Simulation summary

- AgBO2 (space group Cc), N(O) center: r2SCAN, against HSE06's band edges depth ΔE of the deepest defect level from the closer of E_c and E_v 1.30 eV, acceptor ionisation energy (E_A − E_V) 1.47 eV, defect capture barrier E_b (classical) 0.33 eV, acceptor PL peak energy 0.81 eV
- Cu3Ga3Te4Se2 (space group C2), Ni(Cu) center: r2SCAN+rVV10, against HSE06's band edges depth ΔE of the deepest defect level from the closer of E_c and E_v 0.42 eV, donor ionisation energy (E_C − E_D) 0.89 eV, acceptor ionisation energy (E_A − E_V) 0.95 eV, defect capture barrier E_b (classical) 4.25 eV, acceptor PL peak energy 0.85 eV
- ordered Mg0.75Cd0.25Te (space group P-43m), H(i) center: r2SCAN+rVV10, against HSE06's band edges depth ΔE of the deepest defect level from the closer of E_c and E_v 1.28 eV, donor ionisation energy (E_C − E_D) 1.47 eV, acceptor ionisation energy (E_A − E_V) 1.28 eV, H⁺ interstitial formation energy at the valence band edge 0.83 eV
- fergusonite PrNbO4, H(i) center: r2SCAN+rVV10, against HSE06's band edges (remark: 4f levels left out) depth ΔE of the deepest defect level from the closer of E_c and E_v 1.32 eV, donor ionisation energy (E_C − E_D) 1.32 eV, acceptor ionisation energy (E_A − E_V) 3.93 eV, H⁺ interstitial formation energy at the valence band edge -2.13 eV